Computed values

Formula, Case, Method, Remark, σm at 100 eV [Å²], σm at 300 eV [Å²], σm at 1000 eV [Å²], σm at 3000 eV [Å²]
pair of neutral P and Os atoms in vacuum, "vs. Ecm, classical scattering on the repulsive part of V(r), lowest state found", scalar-relativistic PBE0, not checked against measurements, 3.92, 2.48, 1.32, 0.674